Computed values

[r2SCAN+rVV10] silanol-terminated SiO2(101) in the α-cristobalite structure, αOH = 4.9 OH/nm² (single silanols only), reaction O-MoCl4* + H2O2 → O-MoCl3(OOH)* + HCl (co-reactant's ligand exchange; following O-H* + MoCl5 → O-MoCl4* + HCl; the grafted Mo is bonded to one O of the surface), 1.63 nm² cell (remark: the saddle may be that of another motion): R(Mo-O) in the transition-state geometry, new bond = 1.89 Å, R(H-O) in the transition-state geometry, new bond = 0.96 Å, R(H-Cl) in the transition-state geometry, new bond = 1.29 Å, TS bond length of the shorter of the two O–H bonds that are cleaved = 2.21 Å, TS bond length of the longer of the two O–H bonds that are cleaved = 2.68 Å, R(Mo-Cl) in the transition-state geometry, bond broken = 2.72 Å